DFT results

* Nb2N (P-31m), Mn migration by the interstitial mechanism: r2SCAN Bader charge of Mn (at the transition state) -0.72 e, magnetic moment of Mn (at the transition state) 0 μB, relaxation volume (at the transition state) 12.3 Å³, shortest Mn-Nb distance (at the transition state) 2.04 Å
* HfC (Fm3̄m), vacancy-mediated migration of manganese, substituting for C, as a complex with a vacant C site: r2SCAN Bader charge of Mn (at the transition state) -0.35 e, magnetic moment of Mn (at the transition state) 2.70 μB, relaxation volume (at the transition state) 17.6 Å³, shortest Mn-C distance (at the transition state) 1.89 Å, shortest Mn-Hf distance (at the transition state) 2.35 Å